Computed values

Within r²SCAN+rVV10, polar orthorhombic (Pca21) Hf0.5Zr0.5O2 with Sc on 6.25% of the cation sites and compensating vacancies on 1.56% of the O sites ((001) film at +1% biaxial strain, one quasi-random Hf15Zr15Sc2O63 cell, single domain, axis 1 the long one and 3 along the polarization as counted from fluorite) (remark: not checked against measurements) is found to have a stiffness coefficient C44 of 84 GPa, a stiffness coefficient C55 of 79 GPa and a stiffness coefficient C66 of 112 GPa.